{"formula": "2H-WSe2", "case": "Ba incorporated on the W sublattice", "xc": "r2SCAN+rVV10 with HSE06 band edges", "q_min (lowest stable charge state) [e]": -2}
{"formula": "wurtzite GaN alloyed with Li and Si at 4.17% and 8.33% of the cation sites, respectively", "case": "stress-free, one quasi-random Ga42Si4Li2N48 cell", "xc": "PBEsol", "remark": "not checked against measurements", "piezoelectric coupling coefficient k_t^2 [%]": 1.6}
{"formula": "CuCl2(001)", "case": "ligand transfer Cl* + HCOOH → HCOO* + HCl, which hands HCOO to a top Cu atom (originally bonded to 4 Cl), 1.67 nm² cell", "xc": "rev-vdW-DF2//r2SCAN+rVV10", "remark": "r2SCAN+rVV10 missed its lab check on barriers; a lower magnetic state may exist; its electronic state is in doubt; the saddle may be that of another motion", "reaction barrier with respect to the adsorbed reactant [eV]": 1.81, "TS energy relative to separated reactants [eV]": 1.61, "barrier for the reverse step, starting from the adsorbed products [eV]": 1.05, "E_a,overall (largest rise from any state to a later one, incl. desorption) [eV]": 1.81}
{"formula": "HfN", "sg": "Fm-3m", "case": "fluorine trapped by the nitrogen vacancy, F next to 6 Hf, including the vacancy's formation, F taken from F2 gas, removed N referred to the pure element", "xc": "r2SCAN+rVV10 on rescaled r2SCAN geometries", "remark": "not checked against measurements", "dissolution energy neglecting zero-point vibrations [eV]": 1.35, "ΔE_sol (with r2SCAN ZPE correction) [eV]": 1.35}